DFT (LDA) gives orthorhombic InGa$_5$PBi$_5$ (space group Pmm2) an average DOS within approximately ±0.4 eV of the Fermi level of 0.156 states/eV per atom.